First-principles data

formula; symmetry; case; method; atomic volume [A^3/atom]
orthorhombic V2Al; Cmcm, no. 63; (010) in-plane biaxial strain of +3%; GAM; 14.2
hexagonal WPt5; P-62m, no. 189; uniaxial strain ∥ [1-100]: +2%; r2SCAN+SOC; 15.3